First-principles data

| Compound | Symmetry | System | Theory | Remark | Formation energy [eV/atom] |
|---|---|---|---|---|---|
| CaAu₃Ga | I4mm | - | vdW-DF-cx | doubtful: it includes the strain energy of another functional's geometry | -0.50 |
| SmBiO₂Br₂ | P4mm | 1 + 1 superlattice | rev-vdW-DF2 | - | -2.11 |